We ran r2SCAN meta-GGA on Ca2AgAu3Ga4 [P-4m2] and found that its G is 23.2 GPa, its Young's modulus is 63.6 GPa, its Poisson's ratio is 0.37, its theoretical density is 8.68 g/cm³, its bulk modulus B is 81.0 GPa and its elastic anisotropy (universal index) is 0.27.